First-principles data

Within PBEsol, an atomically thin sheet of Ga₆TeSe₅ (remark: doubtful: the cell and its end members may not have kept one structure) is found to have a mixing energy relative to isostructural GaSe and GaTe sheets of 5.528 meV per atom.